1. B4N3P [Imm2]: rVV10 (remark: doubtful: the cell and its end members may not have kept one structure) energy of mixing from BN and BP in the Fmm2 structure 292.2 meV/atom
2. B4NP3 [Imm2]: GFN1-xTB (tight binding) (remark: doubtful: the cell and its end members may not have kept one structure) energy of mixing from BN and BP in the Fmm2 structure 135.1 meV/atom
3. B2NP [Amm2]: rVV10 (remark: doubtful: the cell and its end members may not have kept one structure) energy of mixing from BN and BP in the Fmm2 structure 397.8 meV/atom